Calculations on Ca5Cl20Cs6In4 [P1, No. 1] with r2SCAN+rVV10 yield a ΔEf of -2.23 eV/atom. With DFT-r2SCAN, we obtain for AgCd3La4 [Im-3m, No. 229] a calculated Eg of 0.00 eV. Calculations on BIrLuNi [P3_212, No. 153] (pair: Ir Ni) with PET-OMATPES, in a cluster expansion on structures that the potential relaxed and DFT didn't yield a disordering temperature from a cluster expansion fitted to a machine-learning potential of 703 K, an onset temperature of the fully disordered phase (ML-potential cluster expansion) of 748 K, a fraction of antisite defects at 1000 K (ML potential cluster expansion) of 50 % and an E_ord (MLIP-CE) of 28 meV/atom. With r2SCAN+rVV10, we obtain for Zr2Rh [I4/mcm] a ΔEf of -0.57 eV/atom.